According to RPBE, the pyrite-type PtP2(001) surface (11.4 Å film) (remark: doubtful: it includes the strain energy of another functional's geometry) has a surface formation energy of 1.26 J/m^2.
According to vdW-DF-cx, the tetragonal BaNiS2(001) surface (P4/nmm, tetragonal) (8.8 Å film) (remark: doubtful: it includes the strain energy of another functional's geometry) has a surface formation energy of 0.42 J/m^2.
According to SevenNet-0 (machine-learned potential), the (100) surface of Ni2GeSi (Pmn21) (5.1 Å film) has a surface formation energy of 1.27 J/m^2.
At the PET-OMAD-S (machine-learned potential) level, the orthorhombic TiMoCo(010) surface (Ima2, orthorhombic) (5.8 Å film) shows a surface formation energy of 2.72 J/m^2.
At the LDA level, the (11-20) surface of CrSi (P63/mmc) (4.2 Å film) (remark: doubtful: it includes the strain energy of another functional's geometry) shows a surface formation energy of 1.25 J/m^2.
According to r²SCAN, the (11-20) surface of Y2C electride (R-3m) (3.6 Å film) (remark: doubtful: it includes the strain energy of another functional's geometry) has a surface formation energy of 1.19 J/m^2.
According to PET-MAD-S 1.6 (machine-learned potential), the (100) surface of CuAl5 (Cmmm) (7.9 Å film) has a surface formation energy of 1.23 J/m^2.
According to PET-OMat-S (machine-learned potential), the orthorhombic HfTa2C3(001) surface (Cmcm, orthorhombic) (9.0 Å film) has a surface formation energy of 1.30 J/m^2.
According to LDA, the orthorhombic HfSnO4(100) surface (Cmmm, orthorhombic) (6.8 Å film) (remark: doubtful: it includes the strain energy of another functional's geometry) has a surface formation energy of 1.10 J/m^2.
According to rev-vdW-DF2, the MnP-type PdSn(001) surface (12.6 Å film) has a surface formation energy of 1.09 J/m^2.
According to PBE, the rhombohedral ordered Ga0.4Al0.6As(11-20) surface (R3m, rhombohedral) (4.1 Å film) has a surface formation energy of 0.51 J/m^2.
At the PET-OMat-S (machine-learned potential) level, the orthorhombic Co2PtAl(110) surface (Pmmm, orthorhombic) (8.5 Å film) shows a surface formation energy of 1.46 J/m^2.
At the PBEsol level, the (11-20) surface of SnSeTe (P3m1) (10.3 Å film) shows a surface formation energy of 0.38 J/m^2.
At the MACE-MPA-0 (machine-learned potential) level, the (100) surface of LuNi2B2C (I4/mmm) (5.1 Å film) shows a surface formation energy of 2.08 J/m^2.
According to MACE-MPA-0 (machine-learned potential), the (10-10) surface of MoIr (R-3m) (5.5 Å film) has a surface formation energy of 2.48 J/m^2.
At the EAM (force field) level, the CsCl-type MgPd(110) surface (Pm-3m, cubic) (11.3 Å film) shows a surface formation energy of 0.75 J/m^2.
According to SevenNet-0 (machine-learned potential), the tetragonal Ce2BiO2(101) surface (I4/mmm, tetragonal) (7.6 Å film) has a surface formation energy of 0.78 J/m^2.
According to PET-OMat-S (machine-learned potential), the hexagonal Gd2O3(0001) surface (P-3m1, trigonal) (6.0 Å film) has a surface formation energy of 0.70 J/m^2.
According to PBEsol, the monoclinic Ti3CN2(100) surface (C2/m, monoclinic) (9.0 Å film) has a surface formation energy of 3.57 J/m^2.
At the LDA level, the rhombohedral Fe3Co2(0001) surface (R-3m, rhombohedral) (4.1 Å film) shows a surface formation energy of 3.59 J/m^2.
At the PBEsol level, the monoclinic SnPtTe4(100) surface (C2/m, monoclinic) (10.9 Å film) shows a surface formation energy of 0.13 J/m^2.
According to MACE-MPA-0 (machine-learned potential), the orthorhombic MgZn2O3(010) surface (Imm2, orthorhombic) (4.8 Å film) has a surface formation energy of 0.99 J/m^2.
At the r²SCAN level, the monoclinic TiNbGeSi3(100) surface (C2, monoclinic) (6.3 Å film) (remark: doubtful: it includes the strain energy of another functional's geometry) shows a surface formation energy of 1.94 J/m^2.
Experimentally, Pd (fcc, Fm-3m) has a mean surface energy of 2.1 J/m². According to r2SCAN+SOC, the Pd(001) surface (5.9 Å film) has a surface formation energy of 1.75 J/m^2.